formula, system, method, remark, result
2H-aluminum nitride, "nitrogen-site silicon (SiN), charge 0, spin 1/2, about C1 symmetry, nucleus: Al with 4 N at 1.87 to 1.90 Å, 4.84 Å from the atom with the most spin, mean of 2 alike", HSE06, "the sign means little, as η is near 1", ²⁷Al C_Q 2.16 MHz; η 0.99
alpha-alumina, "aluminum-site tin (SnAl), charge 0, spin 1/2, about C3 symmetry, nucleus: Al with 6 O at 1.82 to 1.99 Å, 3.19 Å from the atom with the most spin, mean of 3 alike", HSE06, this charge is never the stable one, ²⁷Al C_Q -3.58 MHz; η 0.89; Voronoi atomic spin population ρ 0.000 electrons